OH-terminated amorphous HfO2 (6.7 OH nm⁻²), HfCl4 adsorbed on a full inhibitor layer of methanethiol (bound by MeSH + OH* → CH3S* + H2O; 3.3 per nm²), 1.19 nm² surface unit cell
functional: r2SCAN+rVV10
remark: not checked against measurements; includes a rearrangement of the surface; one patch of a glass that a learned potential made
energy of molecular adsorption, with negative values meaning bound: -1.56 eV

clean Ru(0001) surface, (cyclopentadienyl)tris(dimethylamido)hafnium adsorbed on a full inhibitor layer of benzenethiol (bound by PhSH → C6H5S* + ½ H2; 1.9 per nm²), less one molecule per cell,, 1.57 nm² surface unit cell
functional: r2SCAN+rVV10
remark: not checked against measurements; the inhibitors move aside, over an unknown barrier
energy of molecular adsorption, with negative values meaning bound: -2.20 eV

Cl-terminated α-cristobalite SiO2(101) (4.9 Cl/nm²), bis(ethylbenzene)molybdenum adsorbed, 1.63 nm² surface unit cell
functional: HSE06-D3(BJ)//r2SCAN+rVV10
remark: not checked against measurements
energy of molecular adsorption, with negative values meaning bound: -0.74 eV

clean W(110) surface, tetrakis(dimethylamido)hafnium adsorbed on a full inhibitor layer of 1-octanethiol (bound by OctSH → C8H17S* + ½ H2; 6.1 per nm²), 1.48 nm² surface unit cell
functional: rev-vdW-DF2//r2SCAN+rVV10
remark: not checked against measurements
energy of molecular adsorption, with negative values meaning bound: -0.43 eV

TiN(100) (clean surface), RuO4 adsorbed on a full inhibitor layer of octylphosphonic acid (bound by OctPO3H2 → PC8H18O3* + ½ H2; 5.0 per nm²), 1.78 nm² surface unit cell
functional: r2SCAN+rVV10
remark: not checked against measurements; its electronic state is in doubt
energy of molecular adsorption, with negative values meaning bound: -5.19 eV